Simulation summary

PET-OMAD-S (machine-learned potential) gives Al₃Y₂Zn [P6₃/mmc, no. 194] a formation energy of -0.49 eV/atom.
HSE06 hybrid DFT predicts that AgAl₄In₂Li₅Se₁₂ [I4̄, no. 82] has a density of 4.029 g/cm^3, a mean nearest-neighbour (NN) spacing of 2.459 Å, a lattice parameter a of 5.937 Å, a unit-cell edge length c of 33.39 Å, an average distance between Ag and its 4 nearest neighbours of 2.652 Å and an average distance between Li and its 4 nearest neighbours of 2.566 Å.
r2SCAN+SOC predicts that AuW₅ [Cmmm, no. 65] has a N(E) within ~0.2 eV of EF of 0.495 states/eV per atom.
MACE-MPA-0 (machine-learned potential) gives NbRh₃V₂ [P4/mmm, no. 123] a C44 of 95.86 GPa, a polycrystalline Poisson's ratio ν (Hill average) of 0.319, a longitudinal sound velocity vl (polycrystalline) of 5.985 km/s, a transverse acoustic velocity vT in polycrystalline form of 3.084 km/s and a Debye temperature (elastic) of 421.8 K.
HSE06 hybrid DFT predicts that O₂S₆SiSn₆ [Imm2, no. 44] has a computed band gap Eg of 1.45 eV.
r2SCAN meta-GGA gives AgCrTe₄ [P2/m, no. 10] (remark: not the ground state) a N(E) within ~0.2 eV of EF of 0.290 states/eV per atom, a spin polarization near EF of -18.45 % and a maximum spin magnetic moment on a single atom of 3.192 μ_B.
r2SCAN meta-GGA gives MoP₂ [Cmc2₁, no. 36] (-0.5% uniaxial strain parallel to [100]) (remark: without LO-TO splitting) a highest Γ-point phonon frequency of 535 cm⁻¹.
SCAN gives Ca₂PPt [Amm2, no. 38] a mean atomic volume of 22.8 A^3/atom.